Calculated properties

HSE06 on r2SCAN geometries run on SiO2, recoiling Si atom, α-quartz structure, bonded to 4 O, 180-atom cell at 0 K, kicked along [-0.06 -0.94 1 0.29], 48° from pointing at a bonded neighbour, on a line that passes 1.2 Å from the O atom 1.1 Å ahead, one trajectory after a recoil of 35.7 eV (remark: not checked against measurements) finished: trajectory maximum of E_pot − E_pot(perfect crystal) = 30.81 eV
LAK ΔSCF on r2SCAN geometries run on amorphous oxide of In and Ga in the atomic ratio 1:5, Ga atom (with a share of the trapped electrons; neighbours O at 1.90, 1.95 and 2.04 Å; nearest metal In at 2.66 Å; 2.61 Å from the defect) at interstitial H (charge -1; as a hydroxyl; nearest metals Ga at 2.4 Å, Ga at 2.6 Å, Ga at 2.7 Å, Ga at 2.7 Å and Ga at 2.8 Å) (remark: not checked against measurements; a learned potential made the glass; metals trap two of the electrons, and in HSE06 such forms are almost never as stable as charge +1; without the cell's charged background, about 0.2 eV higher per unit of positive charge) finished: Ga 2p core-level binding energy shift relative to the Ga average in the defect-free film = -0.12 eV
r2SCAN with semicore states run on amorphous In-Ga-Zn oxide (In:Ga:Zn = 1:2:1), In atom (bonded to 5 O at 2.02 to 2.35 Å), defect-free, quenched sample 6 (remark: such values missed their lab check, which had only other elements; a learned potential made the glass) finished: ¹¹⁵In quadrupolar coupling constant C_Q = 193 MHz
harmonic transition-state theory on optB88-vdW//rev-vdW-DF2 run on reaction Ni(CH3CH(CH2)CH3)Cl* → NiCl* + CH3CH(CH2)CH3* on Al-terminated NiAl(100) (remark: the same calculation in rev-vdW-DF2 missed its lab check on barriers; the saddle has no imaginary mode on a rigid slab) finished: log10 of the forward rate constant in s⁻¹ at 200 °C = 8.1, log10 of the forward rate constant in s⁻¹ at 300 °C = 9.0, log10 of the forward rate constant in s⁻¹ at 400 °C = 9.6, log10 of the site-normalized backward rate constant in s⁻¹ at unit coverages, 300 °C = 6.3
G0W0@ωB97X-D3(BJ)//ωB97X-D3(BJ) run on gaseous TaO2Cl, name: chlorodioxotantalum (remark: not checked against measurements) finished: binding energy of occupied level 7 counted down from the HOMO, degenerate levels counted once = 13.5 eV, binding energy of occupied level 8 counted down from the HOMO, degenerate levels counted once = 14.0 eV, binding energy of occupied level 9 counted down from the HOMO, degenerate levels counted once = 25.0 eV, binding energy of occupied level 10 counted down from the HOMO, degenerate levels counted once = 27.8 eV
transition-state theory with Eckart tunneling on r2SCAN-D4//ωB97X-D3(BJ) run on the gas-phase protolysis MoF5I + HI → MoF4I2 + HF (remark: the same calculation in ωB97M-V missed its lab check on rates) finished: base-10 logarithm of the limiting high-pressure rate constant k∞ in cm³ molecule⁻¹ s⁻¹ at 100 °C = -24.2, base-10 logarithm of the limiting high-pressure rate constant k∞ in cm³ molecule⁻¹ s⁻¹ at 200 °C = -21.9, base-10 logarithm of the limiting high-pressure rate constant k∞ in cm³ molecule⁻¹ s⁻¹ at 300 °C = -20.4, base-10 logarithm of the limiting high-pressure rate constant k∞ in cm³ molecule⁻¹ s⁻¹ at 400 °C = -19.3
r2SCAN+rVV10//rev-vdW-DF2 run on reaction Cu(Me-amd)* → Cu(CH3NC(CH3)NCH2)* + H* on Al-terminated θ-CuAl2(001) precovered with 2.2 Me-amd per nm², 1.83 nm² cell, Me-amd: N,N'-dimethylacetamidinate (remark: the same calculation in rev-vdW-DF2 missed its lab check on clean surfaces' barriers; the surface itself rearranges; it may split as it lands; the layer has a lower arrangement that the search missed; the layer rearranges into a higher form than its reference, and a lower one may exist) finished: ETS − EIS, with the adsorbed reactant as initial state = 2.10 eV
r2SCAN meta-GGA run on Si [Fd-3m], Pt on Si's site at the 90° Shockley partial, Burgers vector 1/6⟨112⟩, line along ⟨110⟩, glide plane (111), core structure: glide set, with the single-period reconstruction, one defect per 15.4 Å of line (remark: this method missed its lab check) finished: defect–dislocation binding energy at EF = EV + 0.08 eV, positive for attraction = 1.37 eV, defect–dislocation binding energy at EF = EV + 0.59 eV, positive for attraction = 1.54 eV
r2SCAN ΔSCF on r2SCAN+rVV10 geometries run on clean Cu(100), Cl atom (in Cl5Si2; bonded to Si; Cl-Si 2.08 Å) of reacted Si2Cl6 (split into Cl5Si2 (on Cu) and Cl (on Cu)), coverage 0.99 per nm² (remark: its lab check passed, but had no case like this; other products may be lower) finished: Cl 2p3/2 core-level binding energy relative to EF (calibrated against one experimental peak) = 199.83 eV
HSE06-D3(BJ)//r2SCAN+rVV10 with a ωB97M-V cluster correction run on (111)-oriented germanium in which every top surface atom carries one H atom, etch step (*Ge)SiH3 + HCl(g) → *GeH + SiH3Cl(g) (HCl breaking the last Si-Ge back bond), 1.25 nm² cell (remark: not checked against measurements) finished: initial-state adsorption energy Ead (negative for binding) = -0.18 eV, E_rxn (non-interacting products minus non-interacting reactants) = -0.44 eV, energy of reaction from infinitely separated reactants to surface-bound products prior to desorption = -0.71 eV, desorption energy of the gas-phase product = 0.27 eV
HISS run on Ga_Al centre near the interface of Al2O3-capped GaN(0001), 2.8 Å into the amorphous Al2O3 from interface 1, the Ga face, (0001), of GaN against Al2O3, at a site bonded to 6 O, Fermi level at the VBM of GaN, against α-Ga and fcc Al (remark: one site in one model; a hybrid's energy for a metal is a doubtful reference; not checked against measurements) finished: defect formation energy in charge state 0 = 3.29 eV
DFT (PBEsol) run on HfO2 (polar orthorhombic Pca2₁) doped with Eu on 12.5% of the cation sublattice and charge-balanced by vacancies on 3.12% of O sites, stress-free, one quasi-random Hf28Eu4O62 cell, uniform polarization reversal with the polar and spacer layers swapping roles (remark: not checked against measurements) finished: barrier height for polarization switching = 47.9 meV per formula unit, E_reversed − E_initial (dopants fixed in place) = 45.0 meV per formula unit, spontaneous polarization Ps (half the switched charge along c) = 42.1 μC/cm2
r2SCAN ΔSCF on r2SCAN+rVV10 geometries run on anatase TiO2(001) hydroxylated to 4.7 terminal OH groups/nm², S atom (in CH3O3S; bonded to 3 O and C) of reacted MeSO3H (split into CH3O3S (on Ti) and H (on O)), coverage 0.78 per nm² (remark: its lab check passed, but had no case like this; the real surface's full reconstruction is left out; other products may be lower) finished: S 2p3/2 BE (vs. E_vac of the adsorbate-free surface, one-point calibration to experiment) = 174.20 eV
r2SCAN+rVV10 run on β-Si3N4(0001) terminated with 6.0 NH2 and 6.0 NH groups per nm², reaction N-GaEt2* + NH3 + NH3 → N-GaEt(NH2)* + C2H6 + NH3 (co-reactant's ligand exchange; following N-H* + GaEt3 → N-GaEt2* + C2H6; the grafted Ga is bonded to one N and one NH2 of the surface), 1.50 nm² cell (remark: other bonds change too) finished: E_HOMO − E_vac of the slab after the reaction step with any gaseous product removed = -4.27 eV, post-reaction slab LUMO (vs. vacuum, any volatile product removed) = -0.70 eV, outward dipole of the supercell after the reaction and removal of any gaseous by-product, minus that of the pre-reaction surface = 0.27 e Å
RPBE//rev-vdW-DF2 run on elementary step CH3NH2* → CH2NH2* + H* on D0₂₃-type ZrAl3(110) with Al termination (remark: not checked against measurements) finished: reaction energy with each species adsorbed separately = 0.03 eV
r2SCAN meta-GGA run on amorphous 1:4:1 indium-gallium-zinc oxide, O atom (bonded to 2 Ga and 1 Zn; 3.12 Å from the defect) at interstitial H (charge +1; as a hydroxyl; nearest metals Ga at 2.4 Å, In at 2.8 Å, Ga at 2.8 Å, Ga at 3.0 Å and In at 3.1 Å) (remark: such values missed their lab check; a learned potential made the glass) finished: nuclear quadrupole coupling constant C_Q of ¹⁷O = 4.60 MHz, η (EFG) = 0.68
optB88-vdW//rev-vdW-DF2 run on elementary step CNH2* + * → CNH* + H* on Mo5Si3(110) with Si termination (remark: the same calculation in rev-vdW-DF2 missed its lab check) finished: ETS − EIS, with the adsorbed reactant as initial state = 1.55 eV
r2SCAN+rVV10 run on OH-terminated α-Al2O3(0001) with a bridging-OH coverage of 15.3 per nm², reaction O-AlH2(NEtMe2)* + H2O → O-AlH(OH)(NEtMe2)* + H2 (co-reactant's ligand exchange; following O-H* + AlH3(NEtMe2) → O-AlH2(NEtMe2)* + H2; the grafted Al is bonded to one O and one OH of the surface), 1.37 nm² cell (remark: not checked against measurements; other bonds change too) finished: reaction energy with both reactants and products at infinite separation = -1.35 eV, E_rxn with the gaseous product still adsorbed, relative to the separated reactants = -1.43 eV, desorption energy of the gaseous product = 0.09 eV
HSE06-D3(BJ)//r2SCAN+rVV10 run on (-111) surface of HfF4, reaction Hf* + 4 F* + 3 Zn(C2H5)2(g) → Hf vacancy + HfF(C2H5)3(g) + 3 ZnF(C2H5)(g) at a top Hf atom (originally bonded to 6 F), 1.78 nm² cell (remark: r2SCAN+rVV10 missed its lab check on which materials etch) finished: energy change of the overall reaction per etched atom = 6.28 eV
DD-PBE0 on r2SCAN geometries run on additional Au atom in organosilicate glass (SiCOH) with a 25% fraction of CH2 bridging groups, mean over cells' lowest sites (remark: not checked against measurements; the glass is a bond-switching model; this method may prefer other sites) finished: (+3/+1) thermodynamic transition level above the valence band edge = 1.47 eV, (+1/0) thermodynamic transition level above the valence band edge = 4.26 eV
HSE06 hybrid DFT run on YAG (Al5O12Y3), Cr_i center (remark: a lower state may be missing; less sure for a partly filled d or f shell; the host's gap may be too narrow; this method missed its lab check) finished: (+4/+3) thermodynamic transition level above the valence band edge = 0.89 eV, (+4/+3) thermodynamic transition level below the conduction band edge = 5.39 eV, (+3/+2) thermodynamic transition level above the valence band edge = 3.19 eV, (+3/+2) thermodynamic transition level below the conduction band edge = 3.09 eV, (+2/+1) thermodynamic transition level above the valence band edge = 4.61 eV, (+2/+1) thermodynamic transition level below the conduction band edge = 1.67 eV
rev-vdW-DF2 run on the reaction N2H4* → NH2NH* + H* on Rh(100) finished: N-H bond length in the transition state (breaking bond) = 1.52 Å, rigid-slab imaginary frequency at the first-order saddle point, given as a positive number = 1157 cm⁻¹, net Bader charge on the adsorbate in the activated complex = -0.06 e, ZPE difference between transition state and initial state = -0.23 eV
r2SCAN with semicore states run on amorphous In-Ga oxide (In:Ga = 1:2), O atom (bonded to 3 Ga at 1.84 to 2.10 Å), defect-free, quenched sample 5 (remark: such values missed their lab check; a learned potential made the glass) finished: nuclear quadrupole coupling constant C_Q of ¹⁷O = 5.25 MHz
PBEsol on rescaled r2SCAN geometries run on one additional He atom incorporated in an amorphous WSi2 matrix, in one cell, at the highest saddle of the easiest endless path, with nearby atoms W 2.05, Si 2.21, Si 2.36 Å away, without zero-point energy (remark: not checked against measurements; for H in metallic glasses such barriers are mostly above the measured ones; a learned potential made the glass) finished: Q_perm per atom, from He gas = 3.72 eV
HISS run on hexagonal La2O3 [P-3m1], N_O center, net spin 1 μB at charge 0 and 0 μB at charge -1 (remark: the host also self-traps holes; such values missed their lab check) finished: 0 K emission peak width (FWHM) for capture of a VBM hole by the -1 charge state = 0.44 eV
HSE06 hybrid DFT run on w-AlN, Zr_Al–Hf_Al center, charge 0, spin 1, about Cs symmetry, nucleus: Al with 4 N at 1.82 to 1.90 Å, 3.22 Å from the atom with the most spin, mean of 2 alike (remark: the ground state is unsure; the isotropic part lacks core polarization) finished: smallest-magnitude principal component of A(²⁷Al) = 13.4 MHz, principal ²⁷Al hyperfine coupling of second-largest magnitude = 14.4 MHz, ²⁷Al principal hyperfine constant Aii (largest in magnitude) = 16.9 MHz
PBE0-D3(BJ)/SMD//B3LYP-D4 run on the aqueous cleavage of the Si-O bond of Si(OH)3-OSi(OSiH3)3 (a cluster model of SiO2) by H3PO4, 3 further explicit waters, etchant at 1 mol/L, associative path (remark: this method missed its lab check; the change with temperature is unreliable) finished: log10 of the reaction rate per bond in 1/s from the Eyring equation at 80 °C with 1 M etchant = 0.6, log10 of the reaction rate per bond in 1/s from the Eyring equation at 160 °C with 1 M etchant = 0.8
r2SCAN meta-GGA run on sinoite (N2OSi2), P_Si–P_Si center, charge -2 (remark: such values missed their lab check) finished: initial-state Si 2p core-level binding energy shift relative to the pristine crystal for an atom 2.9 Å from the defect center = -2.05 eV, initial-state Si 2p core-level binding energy shift relative to the pristine crystal for an atom 3.2 Å from the defect center = -2.30 eV, initial-state N 1s core-level binding energy shift relative to the pristine crystal for an atom 3.2 Å from the defect center = -0.55 eV, initial-state Si 2p core-level binding energy shift relative to the pristine crystal for an atom 3.3 Å from the defect center = -1.31 eV, initial-state Si 2p core-level binding energy shift relative to the pristine crystal for an atom 3.4 Å from the defect center = -1.60 eV, initial-state O 1s core-level binding energy shift relative to the pristine crystal for an atom 3.5 Å from the defect center = -0.34 eV
PBEsol on rescaled r2SCAN geometries run on hexagonal NbSi2 [P6222], freestanding [2-1-10]-oriented nanowire, 1.08 nm in diameter,, 30 atoms per repeat, as Nb10Si20 (remark: partly reconstructed from the ideal cut; functionals differ widely on its moments; its moments gain little, and may vanish with more k-points) finished: electronic density of states at the Fermi energy, N(EF) = 0.490 states/(eV atom)
DFT-LDA run on ZrO2, tetragonal, S.G. P42/nmc, N on 3.12% of anion sites, compensating O vacancies on 1.56% of O sites, clamped to the polar phase's (111) plane at +2% biaxial strain, in its own lowest orientation, Zr32O61N2 cell (remark: not checked against measurements; the tetragonal cell is distorted, and is tetragonal only on average) finished: smallest pseudocubic lattice constant = 5.070 Å, intermediate axis length of the pseudocubic unit cell = 5.090 Å, longest pseudocubic lattice constant = 5.153 Å
r2SCAN molecular dynamics run on amorphous HfO2 with 6.7 OH per nm², then modified (added HF: 6.7 per nm²), recoil ejection of H2O from the surface, kick along the outward normal to the group H2O as a whole, which has no covalent bonds to the surface and whose H is outermost, 1.19 nm² cell at 0 K, one trajectory after a recoil of 1.017 eV (remark: may be off, as the trajectory didn't conserve energy well; a learned potential made the glass) finished: restoring force on H2O at 16.3 fs = 0.53 eV/Å, restoring force on H2O at 34.3 fs = 0.42 eV/Å, restoring force on H2O at 56.8 fs = 0.25 eV/Å, restoring force on H2O at 82.3 fs = 0.17 eV/Å, restoring force on H2O at 112.3 fs = 0.08 eV/Å
HSE06 hybrid DFT run on beta-Ga2O3, Ti_Ga–Li_Ga center, charge 0, spin 1/2, on the Ga site with 4 O at a mean 1.84 Å and the Ga site with 6 O at a mean 2.00 Å, about C1 symmetry, nucleus: O with 2 Ga at 1.89 to 2.01 Å and 1 Li at 1.95 Å, with the most spin finished: integrated p spin density inside the atomic PAW sphere = 0.674 electrons